First-principles data

We ran DFT-PBEsol on Hf₂CdSrO₆ (space group Fm3̄m) and found that its bulk elastic modulus is 178 GPa.